Task: estimate the OFR2 result for a (110) film of MgPd2Cu (about 11 Å thick).
Answer: vacuum work function 4.28 eV

Task: estimate the GGA-PBEsol result for a neutral Mo-on-Si antisite defect (Mo_Si) (10-fold site) in Mo3Si4 (No. 139) (35-atom host supercell, Mo-rich regime).
Answer: formation enthalpy 1.92 eV

Q: What does HSE give for a sheet of CoFCl?
A: The calculated largest E_g near the Fermi energy is 3.540 eV, the calculated energy gap between occupied and unoccupied states is 3.540 eV and the maximum spin magnetic moment on a single atom is 2.694 μ_B.

Q: What does HSE give for a neutral missing Ca atom (V_Ca) (20-fold site) in Ca3Ag2Zn7 (No. 12) (pure-element reservoirs, 36-atom supercell) (remark: doubtful: it includes the strain energy of another functional's geometry)?
A: The formation enthalpy is 2.33 eV.